Calculated properties

One Ar atom in Ta3N5 (amorphous) (at one cell's bottleneck, in a ring of 5 Ta and 5 N atoms, centred 1.68 Å from the nearest atom of the undisturbed glass, closest contact Ar to N 2.50 Å, at the transition state) was studied in r2SCAN+rVV10 (remark: a learned potential made the glass; bonds of the glass change; a lower path may be missing), where its harmonic wavenumber of the guest with the glass held still (highest mode) equals 320 cm-1 and its harmonic wavenumber of the guest with the glass held still (2nd highest mode) equals 300 cm-1.